transition-state theory on ωB97M-V//PBE0-D3(BJ) predicts that the gas-phase reaction Ti(NEt2)4 → Ti(NHEt)(NEt2)3 + C2H4 (remark: not checked against measurements) has a log10 of the first-order rate coefficient at the high-pressure limit, in s⁻¹, at 200 °C of -16.3, a log10 of the first-order rate coefficient at the high-pressure limit, in s⁻¹, at 300 °C of -11.1 and a log10 of the first-order rate coefficient at the high-pressure limit, in s⁻¹, at 400 °C of -7.5. optB88-vdW//rev-vdW-DF2 gives surface decomposition of SiFI2* to SiI2* + F* on the Si termination of CoSi2(111) (remark: the same calculation in rev-vdW-DF2 missed its lab check) a forward activation barrier from the adsorbed reactant of 0.50 eV. scalar-relativistic ωB97M-V gives the P–As pair (neutral atoms, isolated) (ΔE = E_pair − ΣE_atom, lowest electronic state identified) (remark: not checked against measurements) a V(r = 1.1 Å) of 52.50 eV, a V(r = 1.2 Å) of 33.01 eV, a V(r = 1.3 Å) of 19.42 eV, a V(r = 1.4 Å) of 10.12 eV, a V(r = 1.5 Å) of 3.948 eV and a V(r = 1.6 Å) of 0.008 eV. HSE06 on r2SCAN geometries gives a Ga atom (bonded to 5 O; 3.02 Å from the defect) at interstitial H (charge +1; as a hydroxyl; nearest metals In at 2.6 Å, In at 2.7 Å, Ga at 3.0 Å, Ga at 3.0 Å and Zn at 3.4 Å) in glassy InGaZnO4 (remark: such values missed their lab check; a learned potential made the glass) a ⁷¹Ga quadrupole coupling constant (C_Q) of 13.8 MHz. r2SCAN ΔSCF on r2SCAN+rVV10 geometries gives an O atom (in a molecule with no bond to the surface; bonded to C; accepting 2 H bonds from O) of intact adsorbed MeCHO on a-SiO2 with OH coverage of 4.1 nm⁻² (coverage = 0.69/nm2) (remark: its lab check passed, but had no case like this; one small patch, and a learned potential made the glass; the surface is metastable, as it has a lower form; at best metastable, as a reacted form is lower) a ΔBE_initial(O 1s) vs. substrate peak of 0.79 eV. optB88-vdW//rev-vdW-DF2 gives the reaction CH3CH2CH2CH2* → CH3CH2CHCH2* + H* on Ru(0001) (remark: not checked against measurements) a surface reaction energy ΔE, each adsorbate in its own cell of -0.43 eV. transition-state theory on HSE06-D3(BJ)//r2SCAN+rVV10 gives the reaction SiH2Cl2(g) → SiH2Cl* + Cl* (dissociative adsorption) at the two atoms of one dimer (bare Si and bare Si) on H-passivated Si(001)-2×1, except at the reaction site, with a single subsurface Sb atom just below that site (lateral cell area of 2.36 nm²) (remark: r2SCAN+rVV10 missed its lab check on barriers) a lg(r/s⁻¹) per free surface site, gas → TS, 1 Torr, 400 °C of 2.1, a lg(r/s⁻¹) per free surface site, gas → TS, 1 Torr, 600 °C of 2.0, a lg(r/s⁻¹) per free surface site, gas → TS, 1 Torr, 800 °C of 1.9, a lg(r/s⁻¹) per free surface site, gas → TS, 1 Torr, 1000 °C of 2.0, a log₁₀ of the first-order rate constant for reaction from the adsorbed state, in s⁻¹, at 400 °C of 9.1 and a log₁₀ of the first-order rate constant for reaction from the adsorbed state, in s⁻¹, at 600 °C of 9.7. LAK on r2SCAN geometries gives an In atom (bonded to 5 O at 2.07 to 2.22 Å) (the higher in coupling of 2 such) in amorphous mixed oxide of indium, gallium and zinc in the atomic proportions 3:1:1 (quenched sample no. 2, free of defects) (remark: such values missed their lab check, which had only other elements; a learned potential made the glass) a ¹¹⁵In NMR quadrupolar coupling parameter C_Q of 196 MHz. HSE06 (partly with r2SCAN force constants) + T-matrix and Boltzmann transport predicts that the P_N defect in beta-N4Si3 (space group P63/m, hexagonal) (6h N site, charge +1, 1 unpaired electron, no free-carrier scattering, averaged over directions) (remark: the same calculation in r2SCAN missed its lab check on dopants that give free carriers; the defect's scattering is probably a little low; leaves out scattering by the defect's spin or reorientation; this method makes the pure crystal's conductivity far too high) has a κ_lat(300 K) at a defect concentration of 1×10¹⁷ cm⁻³ of 204 W/(m·K), a phonon thermal conductivity at room temperature and a defect density of 1 × 10¹⁸ cm⁻³ of 197 W/(m·K), a κ_lat(300 K) at a defect concentration of 1×10¹⁹ cm⁻³ of 158 W/(m·K) and a lattice contribution to the thermal conductivity at room temperature with 1 × 10²⁰ defects per cm³ of 75.8 W/(m·K). rev-vdW-DF2 gives CH3CNHCH3 adsorbed on Ir(111) (remark: this method missed its lab check) a formation energy relative to CH4(g), NH3(g) and H2(g) of 1.28 eV. PBE0-D3(BJ)//ωB97X-D3(BJ) predicts that the gas-phase dissociative ionization e⁻ + BCl3(NCMe) → BCl2(NCMe)⁺ + Cl + 2 e⁻ (NCMe: acetonitrile) (remark: not checked against measurements) has a thermochemical threshold at 0 K of 9.98 eV. PBEsol ΔSCF on r2SCAN+rVV10 geometries predicts that an Al atom (bonded to 3 N, and to Ni of the surface) of intact adsorbed Al(NMe2)3 on clean (110)-oriented NiAl surface (coverage = 1.08/nm2) (remark: its lab check passed, but had no case like this) has a ΔBE(Al 2p3/2) vs. the substrate peak of 0.40 eV. r²SCAN gives Gd on Zr's site in HfZrO4 (space group P-1) (an ordered alloy) a QTAIM charge of the Gd atom with the defect in the +1 charge state of 2.19 e and a QTAIM charge of the Gd atom with the defect in the -1 charge state of 2.19 e. PBE0-D3(BJ)//ωB97X-D3(BJ) predicts that electron-impact cracking of MoCl5(AsH3) gas to MoCl5⁺ + AsH3 + 2e⁻ (remark: not checked against measurements) has a thermochemical threshold at 0 K of 9.66 eV. r2SCAN + transition-state theory with a kT/h prefactor gives a Si-centred dangling bond with mixed Si₂Ge back-bonding in HfO2/SiO2/Si0.75Ge0.25(001) strained to Si (0.4 Å into the Si0.75Ge0.25 from interface 1, the upper (001) face of Si0.75Ge0.25 against SiO2, total charge +1, reaction: Si-H + H on an anion → bare Si + H2) (remark: one path at one site in one model; the same calculation in HSE06 missed its lab check) a log10 of the reverse-reaction rate per second with zero-point vibrational energy correction, 125 °C of 0.7 and a log10 of the reverse-reaction rate per second with zero-point vibrational energy correction, 400 °C of 5.9. rev-vdW-DF2 predicts that CO* → C* + O* on the Si-terminated (110) surface of Mo5Si3 (remark: this method missed its lab check; the surface itself rearranges; a much lower path may exist) has a forward activation barrier from the adsorbed reactant of 1.95 eV and an apparent activation barrier, referenced to the gas-phase reactant of 0.32 eV.